First-principles data

| Crystal | Space group | Case | Theory | Remark | Result |
|---|---|---|---|---|---|
| ZnO (wurtzite), Na content 8.33% and B content 8.33% of cation sites | - | stress-free, Zn40Na4B4O48 SQS supercell, one configuration, monodomain | r²SCAN | not checked against measurements | piezoelectric coefficient e33 1.40 C/m2; piezoelectric coefficient e31 -0.46 C/m2; piezoelectric coefficient e15 -0.44 C/m2; effective thin-film piezoelectric coefficient e31,f -1.18 C/m2 |
| vacuum-separated Hf0.5Zr0.5O2 (101) slab containing 8 cation planes and constructed from the non-centrosymmetric orthorhombic structure (space group Pca2_1) | - | c-axis polar, Hf and Zr planes alternating, in-plane biaxial strain of +1.5%, 1 × (OH⁻ on +P, H⁺ on −P) per 38 Å² cell | HSE06 on r2SCAN+rVV10 geometries | not checked against measurements; sensitive to the arrangement of H; the k-mesh can miss a band edge | electron affinity χ of the positively poled surface, referenced to the bulk conduction band minimum 2.69 eV; electron affinity (EA) based on the bulk conduction band edge, on the face with negative polarisation charge 0.94 eV |
| the aqueous cleavage of the Si-H bond of Si(SiH3)3-H (a cluster model of silicon) by water | - | 6 further explicit waters, in pure water, an alternative to the lowest path found, associative path | PBE0-D3(BJ)/SMD//B3LYP-D4 | this method missed its lab check | effective activation Gibbs energy at 25 °C (maximum rise above the lowest preceding minimum, reactants included) 133.4 kJ/mol |
| α-cristobalite SiO2(101) with a single-silanol density of 4.9 nm⁻² | - | band of the O-H stretch of weakly hydrogen-bonded OH bonded to Si and Zr (one mode per cell) at the reacting site after the step Zr-O-H* + HfCl4 → Zr-O-HfCl3* + HCl (earlier: ZrCl4 binds at O-H and loses Cl as HCl, then H2O replaces the grafted group's Cl with OH, releasing HCl (three times)), simulation cell of 1.6 nm² | r2SCAN+rVV10 | not checked against measurements; the product may have lower forms | surface-normal component of the infrared intensity per cell 2.1 km/mol |
| zircon-type ZrSiO4 | - | nitrogen–vacancy complex (NO–VO), charge 0, spin 1/2, about Cs symmetry, nucleus: Zr with 1 N at 2.11 Å and 7 O at 2.14 to 2.34 Å, 3.55 Å from the atom with the most spin | HSE | this charge is never the stable one | quadrupole interaction constant eQV_zz/h for zirconium-91 -31.7 MHz; EFG asymmetry parameter η 0.40; net spin within the atom's Voronoi cell 0.025 electrons; l = 0 projected spin population in the atom's PAW sphere 0.008 electrons; atomic p spin population ρp (PAW sphere) 0.002 electrons; d-orbital spin population in the atom's PAW sphere 0.018 electrons |
| monoclinic ZrO2 | P2_1/c | chlorine–magnesium complex (ClO–MgZr), charge 0, spin 1/2, on the O site with 3 Zr at a mean 2.09 Å, about C1 symmetry, nucleus: Zr with 7 O at 2.05 to 2.33 Å, 2.15 Å from the atom with the most spin | DD-PBE0 on HSE06 geometries | this charge is never the stable one | quadrupole interaction constant eQV_zz/h for zirconium-91 26.9 MHz; net spin within the atom's Voronoi cell -0.010 electrons |
| InGaZnO4 in a low-density amorphous state at 5.53 g/cm³ | - | O atom (neighbours Zn at 1.95 Å (which has 4 O), In at 2.17 Å (3 O), In at 2.19 Å (5 O), In at 2.25 Å (5 O); 2.82 Å from the defect) at an O vacancy holding one H (charge 0; as H on metal; the missing O was bonded to 4 In; nearest metals In at 2.2 Å, In at 2.3 Å, In at 2.6 Å, In at 2.7 Å and Ga at 3.6 Å) | LAK on r2SCAN geometries | not checked against measurements; a learned potential made the glass; this form is never the stable one in HSE06 | Fermi contact coupling A_iso of ¹⁷O -94.0 MHz; principal ¹⁷O hyperfine coupling constant of smallest magnitude -77.0 MHz; ¹⁷O HFC tensor principal value of intermediate magnitude -77.0 MHz; largest-magnitude principal value of the ¹⁷O hyperfine tensor -127 MHz |
| reaction SiH3CH3* → CH3* + SiH3* on Si-terminated TaSi2(10-12) precovered with 7.9 CH3 per nm² | - | A = 1.53 nm² | r2SCAN+rVV10//rev-vdW-DF2 | the same calculation in rev-vdW-DF2 missed its lab check on clean surfaces' barriers; the layer has a lower arrangement that the search missed; the barrier may be too high, as the path starts above the reactants' lowest state; the surface itself rearranges; counts from the reactant's rearranged layer; the top may be too high, as its layer is in a higher form than the reactant's; further bonds break past the saddle | transition-state energy referenced to the vapor-phase reactant 2.22 eV |
| a shorted capacitor of polar (Pca21) HfO2 (001) between W(110) electrodes | - | 8 cation planes thick, bcc W strained to fit the film, abrupt single-domain model, polarization counted from cubic fluorite, with 1/2 H added for each outermost cation at its top interface, at the bottom electrode | RPBE on r2SCAN+rVV10 geometries | the same calculation in r2SCAN+rVV10 missed its lab check; includes any change in the interface's bonding | n-type SBH difference between polarization states (away from minus toward the electrode) -0.45 eV |
| reaction Ru(hfac)2(CO)2(g) + 6 HCOOH(g) → Ru(s) + 18 CO(g) + H2(g) + 12 HF(g) | - | hfac: hexafluoroacetylacetonate | RPBE//rev-vdW-DF2 | this method missed its lab check, putting depositions too far uphill | ΔEel for the reaction 9.39 eV; Gibbs reaction energy at 200 °C, all gases at 1 bar each -10.17 eV; Gibbs reaction energy at 300 °C, all gases at 1 bar each -13.83 eV; Gibbs reaction energy at 400 °C, all gases at 1 bar each -17.49 eV |
| NbN | P-6m2 | F_{i} migration, along [001], the fastest diffusion direction | PBEsol + harmonic transition-state theory on rescaled r2SCAN geometries and vibrations | not checked against measurements | log₁₀ D (D in m²/s) at 100 °C -41.3; log₁₀ D (D in m²/s) at 400 °C -25.6; log₁₀ D (D in m²/s) at 800 °C -18.3; effective activation energy of diffusivity, −kB d(ln D)/d(1/T), at 400 °C 2.61 eV; log₁₀ of the diffusivity prefactor in m²/s at 400 °C -6.0 |
| Ir | Fm-3m | brittle cleavage on a (111) plane containing an interstitial hydrogen layer, 1 H per primitive in-plane unit cell (planar density 15.63 × 10¹⁴ cm⁻²), electrically neutral cell, fracture plane between layers originally 2.22 Å apart | PBEsol on rescaled r2SCAN geometries | not checked against measurements | relaxed work of separation W_sep (both surfaces combined) 1.893 J/m2 |
| In2O3 in the amorphous state | - | O atom (bonded to 4 In; 2.64 Å from the defect) at an O vacancy with one H 2.6 Å away (charge -1; as H on metal; the missing O was bonded to 4 In; the metals nearest to the vacant site are In at 1.8 Å, In at 2.1 Å, In at 2.3 Å, In at 3.0 Å and In at 3.9 Å) | r²SCAN | such values missed their lab check; a learned potential made the glass; it may ionize in a larger cell; metals trap two of the electrons, and in HSE06 such forms are almost never as stable as charge +1 | oxygen-17 quadrupolar coupling C_Q 1.93 MHz; EFG asymmetry parameter η 0.63 |
| rupture of the silicon–oxygen bond of the low-k organosilicate model compound Si(CH3)2(OH)-OSiH3 by the H2F3⁻ anion in an aqueous medium | - | 3 additional explicit H₂O, etchant at 1 mol L⁻¹, associative reaction path | PBE0-D3(BJ)/SMD//B3LYP-D4 | this method missed its lab check; the change with temperature is unreliable | log₁₀(k_TST/s⁻¹) per bond (80 °C, [etchant] = 1 M) -0.3 |
| rock salt Al0.75Sc0.25N with Si on 2.08% of the cation sites and C on 2.08% of the anion sites | - | stress-free, one quasi-random Al35Sc12SiCN47 cell | r²SCAN | the same calculation in r2SCAN+rVV10 missed its lab check | energy above the wurtzite phase 227.7 meV per formula unit |
| Si-I | - | bismuth–bismuth complex (BiSi–BiSi), μ_tot(q = +2) = 0 μB, μ_tot(q = +1) = 1 μB | HSE | one charge is never the lowest (negative U); the pair isn't bound at some charges; depends on the cell's size; such values missed their lab check | PL band width W(0 K) for electron capture by the +2 state 0.04 eV; 0 K emission peak width (FWHM) for capture of a VBM hole by the +1 charge state 0.04 eV |